DFT results

NaSr4GdYAl(BO3)6 in P1
functional: r²SCAN
shear modulus μ: 46 GPa

monoclinic Sm4Re3Al5 in P21
functional: r²SCAN
shear modulus μ: 55 GPa
E: 141 GPa

Li3Zn4In2AlS10 in P1
functional: r2SCAN+rVV10
formation energy per atom: -1.1 eV per atom

tetragonal Pd8Te in I4/mmm
functional: r²SCAN
mean atomic volume: 16 Å³ per atom

monoclinic LiHgZn7GaSe2S8 in P21
functional: r2SCAN+rVV10
formation energy per atom: -0.9 eV per atom

triclinic MgHg2Cd8RuS12 in P1
functional: r2SCAN+rVV10
mean atomic volume: 25 Å³ per atom

rhombohedral Zn3BN3 in R3c
functional: r²SCAN
total magnetic moment per atom: 0.0 μB per atom

orthorhombic CoGe3(100) in Cmce, slab: large
functional: learned potential, on a structure that it relaxed and DFT didn't
MLIP adsorption energy of H (MLIP-relaxed structure, no DFT relaxation): 0.14 eV
MLIP adsorption energy of S (MLIP-relaxed structure, no DFT relaxation): -0.79 eV
adsorption energy of H relative to that of S from a machine-learned potential, on a structure relaxed with that potential rather than DFT: 0.93 eV

rhombohedral ordered Ba0.75Sr0.25O2 in R-3
functional: G₀W₀@r2SCAN
computed E_g^QP (G₀W₀): 5.21 eV

rhombohedral FeSbO3 in R-3
functional: r2SCAN+U
maximum local moment m_max: 4.01 Bohr magnetons
volume magnetization μ_0M: 0.00 T
energy change from FM to the most stable non-FM ordering: -10 meV per magnetic atom

YRu2Sb in Fm-3m
functional: HSE
computed E_g: 0.2 eV

monoclinic Bi7AlSi8O28 in C2
functional: B3LYP
formation energy per atom: -2.3 eV per atom

tetragonal MgCl2 in P-4m2
functional: r2SCAN+rVV10
total magnetic moment per atom: 0.0 μB per atom

orthorhombic SrY2Te4 in Pnma
functional: HSE
computed E_g (direct): 1.45 eV
computed E_g (with SOC): 1.24 eV

cubic FeTh8Ru7Te8 in F-43m
functional: HSE
computed E_g: 0.4 eV

orthorhombic Li10Lu10O19 in Imm2
functional: r²SCAN
mean atomic volume: 12 Å³ per atom